First-principles data

We ran r²SCAN+rVV10 on TlTaO4 [P2/c, monoclinic] and found that its CBM effective mass is 0.66 m_e. We ran r2SCAN on LaCu3As2 [P-3m1, trigonal] and found that its mass per unit volume is 7.629 g/cm^3, its mean distance to the closest neighbouring atom is 2.596 Å, its cell parameter a is 4.157 Å, its c is 6.970 Å and its average distance from the As site to its 10 nearest neighbors is 2.787 Å. We ran PBEsol on LaCuN3 [R-3m] and found that its E_form is 0.3 eV atom⁻¹. When Sn3SiO8 [I-42m, tetragonal] (on the lattice of Zr3SiO8) is calculated with vdW-DF (remark: doubtful), the harmonic mean of the directional hole effective masses is 4.808 m_e. We ran PBEsol on Zn2SnGeW2O12 [P-3, trigonal] and found that its E_form is -1.8 eV atom⁻¹. When In3Al3P5Sb [P3m1, trigonal] is calculated with MS-B86bl, the volume per atom is 25 Å3/atom. We ran r2SCAN on Sc3In2N5 [Immm, orthorhombic] (+1.5% biaxial strain in the (100) plane) and found that its cell parameter a is 3.208 Å, its lattice constant b is 4.650 Å, its c is 16.32 Å, its mass per unit volume is 5.930 g/cm^3, its mean distance to the closest neighbouring atom is 2.265 Å and its minimum first-shell coordination distance d_min of Sc is 2.221 Å. We ran LDA on SrMnCl4 [P2/m] (spins parallel) and found that its magnetic moment is 0.8 μB/atom. When Cd2Mg4Se3S3 [P1, triclinic] is calculated with PBEsol, the harmonic mean of the directional hole effective masses is 0.556 m_e. We ran LDA on CoPt2Cu2 [P-3m1, trigonal] and found that its calculated E_gap is 0.0 eV. When FeCu12In3 [P4/mmm] is calculated with r2SCAN, the average DOS within approximately ±0.4 eV of the Fermi level is 0.393 states/eV per atom, the spin polarization P close to the Fermi level is -31.99 % and the maximum spin magnetic moment on a single atom is 3.031 μB. We ran r2SCAN on TiFe2Si3 [Cmmm, orthorhombic] and found that its Debye temperature from elastic constants is 589.7 K. When La2Au6Tl [P-3m1] is calculated with r2SCAN, the C33 is 137.7 GPa, the C44 is 31.48 GPa, the Poisson's ratio from the Hill-averaged bulk and shear moduli is 0.402, the aggregate compressional wave velocity VP is 2.917 km/s, the polycrystalline transverse sound velocity is 1.180 km/s and the Debye temperature from elastic constants is 139.8 K. When V2NbCo3 [P4/mmm, tetragonal] is calculated with HSEsol (remark: doubtful: it relaxed to a cell whose proportions differ from the given one's by over 8%), the volume per atom is 13 Å3/atom. When Rb2LiAsF6 [Fm-3m, cubic] (-3.6% uniaxial strain along [001]) is calculated with r2SCAN, the calculated E_gap is 4.9 eV. We ran PBEsol on MgTaCo2 [Fm-3m, cubic] (on the lattice of MgTaRu2) and found that its average DOS within approximately ±0.2 eV of the Fermi level is 0.501 states/eV per atom, its ⟨vF⟩ is 3.486 10⁵ m/s, its spin polarization P close to the Fermi level is 73.18 %, its VRH shear modulus G is 63.12 GPa, its E_Hill is 158.2 GPa and its C11 is 188.1 GPa. We ran MS-PBEl on ScTa2Ga4 [I4/mmm, tetragonal] (remark: doubtful: it includes the strain energy of another functional's geometry) and found that its E_form is -0.4 eV atom⁻¹. We ran GFN1-xTB (tight binding) on RuCo2Ni2Si10 [R3m, rhombohedral] and found that its volume per atom is 15 Å3/atom. In experiments on CuNiO2 (phase not stated), the band gap is 2.4 eV (sol-gel film on p-Si). We ran HSE06 on CuNiO2 [R-3m, rhombohedral] and found that its calculated E_gap is 0.0 eV. When FeCo2Pb [Fm-3m, cubic] (on the lattice of FeCo2Ga) is calculated with PBEsol, the maximum spin magnetic moment on a single atom is 2.616 μB. We ran evGW0@r²SCAN on PbGe3Te4 [Pm] (remark: doubtful: the cells may differ in a second way, such as a distortion that only some of them made, so their differences needn't come from the stated change) and found that its calculated Eg^dir is 0.953 eV and its median photon energy of the optical transitions is 2.330 eV. When Sr3Li2Zn2Sb4 [P-3m1, trigonal] is calculated with MACE-MPA-0 (machine-learned potential), the VRH shear modulus G is 23.42 GPa, the E_Hill is 58.62 GPa, the C11 is 81.07 GPa, the C12 is 23.27 GPa, the C13 is 24.30 GPa and the C33 is 54.07 GPa. When Sr4Pd8Bi3Sb [Fmm2, orthorhombic] (-3% biaxial strain in the (010) plane) is calculated with r²SCAN-L, the average DOS within approximately ±0.4 eV of the Fermi level is 0.469 states/eV per atom. We ran r2SCAN on Fe4Ti3Si [Im-3m, cubic] (at 10 GPa) and found that its volume per atom is 11 Å3/atom. When Fe2Te3O12 [P21/c] is calculated with r²SCAN+rVV10 (remark: not the ground state), the CBM effective mass is 1.75 m_e. When Cs2Rb2KCuSb2 [R-3m, rhombohedral] (-1% biaxial strain in the (10-10) plane) is calculated with HSE06, the cell parameter a is 6.342 Å, the c is 28.69 Å, the mass per unit volume is 3.938 g/cm^3, the mean distance to the closest neighbouring atom is 3.270 Å, the minimum first-shell coordination distance d_min of K is 3.898 Å and the maximum distance from K to its first-shell neighbors is 4.364 Å. When Ce3ZnN [P4/mmm, tetragonal] is calculated with SCAN+rVV10, the E_form is -0.7 eV atom⁻¹. We ran rVV10 on C2H6Se2 [P2_12_12_1, orthorhombic] (remark: doubtful) and found that its CBM effective mass is 0.97 m_e. We ran rVV10 on Zr4Ti4Ag3Au [I4mm] and found that its average DOS within approximately ±0.4 eV of the Fermi level is 0.951 states/eV per atom. When Sc3Ru4Sb [R-3m, rhombohedral] is calculated with PBEsol+DMFT, the maximum long-time d-shell magnetic moment in the paramagnetic phase is 0.074 μB, the largest instantaneous d-shell moment m_inst is 1.426 μB and the quasiparticle mass renormalization is 1.096. When PdPt2Sb2 [R-3m, rhombohedral] is calculated with SG4, the average DOS within approximately ±0.2 eV of the Fermi level is 0.363 states/eV per atom. We ran GAM on Ir2ZnAl [Pm-3m] and found that its total energy with respect to the Fm-3m-ordered phase is -3.881 meV atom⁻¹.